When TiCuB (space group #164) (+1.5% biaxial strain in the (0001) plane) is calculated with PBEsol, the energy difference ΔE with respect to the unstrained lattice is 4.787 meV/atom and the average of the two in-plane principal stresses (tension taken as positive) is 4.543 GPa.
When SrPtP6 (space group #12) is calculated with SOGGA, the formation enthalpy is -0.43 eV atom⁻¹.
When C3H7NO2 (space group P-1) (at 1 GPa) is calculated with r2SCAN+D3(BJ) (remark: doubtful: two programs disagree under rVV10), the directionally averaged hole effective mass (harmonic mean) is 3.782 m₀.
When Ba2CrNbO6 (space group #225) is calculated with TASK (remark: not the ground state; doubtful), the directionally averaged hole effective mass (harmonic mean) is 2.909 m₀.
We ran DD-PBE0 on barium dicarbide (space group #12) (on the lattice of CaC2) and found that its calculated bandgap energy is 2.48 eV.
We ran HSE06 on InGaAl8As4P6 (space group #6) (-1.5% biaxial strain in the (001) plane) and found that its calculated bandgap energy is 1.91 eV.
When NbCoCu4 (space group #216) (+1.5% biaxial strain in the (001) plane) is calculated with SevenNet-l3i5 (machine-learned potential), the mean atomic volume is 12.8 Å³/atom.
When In2B2PSb3 (space group P-4m2) is calculated with r2SCAN, the bulk modulus B_0 is 72 GPa.
When Ni2In-type MnNiSi is calculated with LDA, the N(E) within ~0.2 eV of E_F is 0.818 states/eV per atom, the near-E_F spin polarization is -27.00 %, the largest local magnetic moment (spin contribution) is 1.808 μB, the magnetocrystalline anisotropy energy E_MCA (positive favors an easy axis) is 0.026 meV/atom, the E_MCA/V (easy axis positive) is 0.398 MJ/m³ and the atomic orbital magnetic moment (most magnetic element) is 0.023 μB.
We ran SCAN on B2 CoFe (space group #221) and found that its N(E) within ~0.2 eV of E_F is 0.405 states/eV per atom, its average Fermi velocity is 5.952 10⁵ m/s, its near-E_F spin polarization is -35.67 % and its largest local magnetic moment (spin contribution) is 2.983 μB. Experimentally, it has an ordered moment of 2.9 μB (for Fe).
When SrCaIrGaO6 (space group #8) (+1% uniaxial strain along [001]) is calculated with PBEsol, the largest local magnetic moment (spin contribution) is 0.902 μB, the energy difference ΔE with respect to the unstrained lattice is 0.681 meV/atom and the σ_uniaxial (tensile > 0) is 2.080 GPa.
When Ga4PAsSb2 (space group #38) (at 1 GPa) is calculated with HSE06, the calculated minimum direct energy gap is 0.772 eV.
We ran HSE06 on BaLuCuS2Se (space group #63) and found that its calculated bandgap energy is 1.97 eV.
When FeCo2Ir2ZnGa2 (space group #74) is calculated with r2SCAN, the N(E) within ~0.4 eV of E_F is 0.403 states/eV per atom, the near-E_F spin polarization is -20.81 %, the largest local magnetic moment (spin contribution) is 3.141 μB and the energy difference ΔE with respect to the P4mm ordered configuration is -0.320 meV/atom.
We ran optPBE-vdW on Mg2In3GaO8 (space group #166) (remark: doubtful: it includes the strain energy of another functional's geometry) and found that its formation enthalpy is -2.11 eV atom⁻¹.
When CoSbTe (space group #31) is calculated with r2SCAN, the mean atomic volume is 20.9 Å³/atom.
We ran PBEsol+SOC on MgTaRu2 (space group #123) and found that its frequency of the lowest Γ-point optical mode (negative values denote imaginary frequencies) is 108.5 1/cm.
When Sb4Te3 (space group #166) (-1.5% uniaxial strain along [11-20]) is calculated with PBEsol, the energy difference ΔE with respect to the unstrained lattice is 1.205 meV/atom and the σ_uniaxial (tensile > 0) is -0.783 GPa.
When MgBe4SSe4 (space group #160) is calculated with r2SCAN, the calculated minimum direct energy gap is 3.498 eV.
We ran HSE06@PBE on an atomically thin sheet of Pb2SSe and found that its calculated bandgap energy is 1.81 eV.
We ran HSE06 on ScAg2AsS4 (space group P2/m) and found that its calculated bandgap energy is 0.84 eV.
We ran PBEsol on Lu3InC (space group Pm-3m) (+1.6% biaxial strain in the (110) plane) and found that its N(E) within ~0.2 eV of E_F is 0.141 states/eV per atom, its energy difference ΔE with respect to the unstrained lattice is 6.811 meV/atom and its average of the two in-plane principal stresses (tension taken as positive) is 3.312 GPa.
We ran PBEsol on Nb2PtNi3 (space group #25) and found that its mean atomic volume is 13.4 Å³/atom.
When ZnY2Cu2 (space group #127) is calculated with PBEsol (remark: without LO-TO splitting), the highest Γ-point phonon frequency is 218 1/cm.